[rev-vdW-DF2//r2SCAN+rVV10] chlorine-terminated Si(001)-2×1 surface, neutral Sn atom on Si's site, surface supercell of 2.36 nm² (remark: r2SCAN+rVV10 missed its lab check): sixth-layer segregation energy, referenced to the ninth layer, negative if favourable = -0.01 eV
[rev-vdW-DF2//r2SCAN+rVV10] Si(001)-(2×1):H at an in-plane strain of +3.0%, neutral Ge atom on Si's site, surface supercell of 2.51 nm² (remark: r2SCAN+rVV10 missed its lab check): sixth-layer segregation energy, referenced to the ninth layer, negative if favourable = 0.00 eV
[r2SCAN+rVV10] clean Si(001)-2×1, strained by −1.5% in its plane, neutral C atom on Si's site, simulation cell of area 2.29 nm² (remark: this method missed its lab check): segregation energy from the ninth atomic layer to the sixth atomic layer (negative if favourable) = -0.06 eV